Computed values

amorphous InGaZnO4 quenched at 3 K/ps, O atom (bonded to 2 Ga and 1 Zn; 3.12 Å from the defect) at an O vacancy holding one H (charge -1; as H on metal; the missing O was bonded to 2 Ga and 1 Zn; nearest metals Ga at 1.6 Å, Zn at 1.7 Å, Ga at 2.1 Å, Ga at 3.1 Å and Zn at 3.5 Å) by LAK on r2SCAN geometries (remark: such values missed their lab check; a learned potential made the glass; it may ionize in a larger cell; metals trap two of the electrons, and in HSE06 such forms are almost never as stable as charge +1) => ¹⁷O quadrupolar coupling constant C_Q 5.09 MHz